First-principles data

| formula | system | method | remark | core-level Al 2p3/2 binding-energy shift (relative to the substrate's own line) [eV] |
|---|---|---|---|---|
| a-Al2O3 (7.2 F/nm²) | surface Al atom (bonded to F and 4 O, and to P of the adsorbate; 1.8 Å below the adsorbate-free surface's top heavy atom) beside intact adsorbed PH3, coverage 0.90 per nm² | HSE06 ΔSCF on r²SCAN+rVV10 geometries | its lab check passed, but had no case like this; one small patch, and a learned potential made the glass; the surface is metastable, as it has a lower form | 0.52 |